DFT results

r2SCAN+rVV10 run on CdAs2 (Pna21) finished: net spin moment = 0.0 μB/atom
GGA-PBE run on MgB7 (#65) finished: K0 = 172 GPa
r2SCAN+rVV10 run on Ca3AsHCl2 (#123) finished: D_calc = 2.46 g/cm³, energy relative to competing phases = 124 meV per atom, atomisation energy per atom = 3.87 eV per atom
HSE06 hybrid DFT run on AgBaYTe3 (#63) finished: calculated Eg^dir = 1.68 eV